Crystal  Case  Functional  Remark  Result
fluorosilicate glass (SiOF) with 7% F (modelled as Si36F8O68)  one He atom, at one cell's lowest site, centred 3.17 Å from the nearest atom of the undisturbed glass, closest contact He to O 3.18 Å, at rest  r²SCAN+rVV10  the glass is a bond-switching model  highest harmonic frequency of the guest (host atoms fixed) 70 cm-1
HfO2 glass  one H2 molecule, saddle point at a single cell's diffusion bottleneck, whose center is 1.46 Å from the closest atom of the guest-free glass, closest contact d(H–O) = 1.70 Å  r²SCAN+rVV10  a learned potential made the glass; bonds of the glass change; for the intact gas, which may also react with the glass; the gas reacts beyond the saddle; a lower path may be missing  highest harmonic frequency of the guest (host atoms fixed) 4100 cm-1; harmonic vibrational frequency of the guest's 2nd highest mode with the glass atoms frozen 1300 cm-1; guest harm. vib. freq. (3rd highest, glass fixed) 1040 cm-1; 4th highest harmonic frequency of the guest (host atoms fixed) 900 cm-1; 5th highest harmonic frequency of the guest (host atoms fixed) 450 cm-1
densified a-SiO2  one H2O molecule, at rest in the lowest-energy site of one cell, centered 2.06 Å from the nearest atom of the pristine glass, shortest contact H–O 1.47 Å  r²SCAN+rVV10  the glass is a bond-switching model  7th highest harmonic frequency of the guest (host atoms fixed) 530 cm-1; 8th highest harmonic frequency of the guest (host atoms fixed) 430 cm-1; 9th highest harmonic frequency of the guest (host atoms fixed) 270 cm-1
hydrogenated amorphous silicon, with 10% H (modelled as H12Si108)  one Ne atom, at one cell's lowest site, centred 2.6 Å from the nearest atom of the undisturbed glass, closest contact Ne to H 2.62 Å, at rest  r²SCAN+rVV10  a learned potential made the glass  highest harmonic frequency of the guest (host atoms fixed) 80 cm-1; harmonic vibrational frequency of the guest's 2nd highest mode with the glass atoms frozen 50 cm-1